Within rVV10, Tl2Pb2S3 (C2/m) (+1% biaxial strain in the (001) plane) is found to have a strain energy per atom of 1.107 meV per atom and a mean in-plane normal stress in the tension-positive convention of 0.624 GPa. Within rVV10, rubidium hexachlorozirconate (R-3) (+3.6% biaxial strain in (11-20), no Poisson relaxation) is found to have a strain energy per atom of 8.654 meV per atom and a mean in-plane normal stress in the tension-positive convention of 1.198 GPa. Cu2ZnSiSSe3 (Cm) (+1.6% biaxial strain in the (001) plane) was studied in DFT-LDA, where its strain energy per atom equals 2.904 meV per atom and its mean in-plane normal stress in the tension-positive convention equals 1.472 GPa. Within DFT (PBEsol), rhombohedral aluminum carbide ([1-100]–[0001] shear strain: +2.25%) is found to have a strain energy per atom of 1.914 meV per atom and a τ_shear of 2.382 GPa.